First-principles data

We ran the RPA on a second structure type (on r2SCAN's orbitals) on chalcopyrite CdSiAs2 and found that its RPA total energy of the α-NaFeO2-type polymorph relative to this structure is 257 meV atom⁻¹ and its abs(ΔE_RPA) relative to the alpha-NaFeO2-type phase is 257 meV atom⁻¹.

When chalcopyrite CdSnAs2 (I-42d) is calculated with the RPA on a second structure type (on r2SCAN's orbitals), the RPA total energy of the α-NaFeO2-type polymorph relative to this structure is 162 meV atom⁻¹ and the abs(ΔE_RPA) relative to the alpha-NaFeO2-type phase is 162 meV atom⁻¹.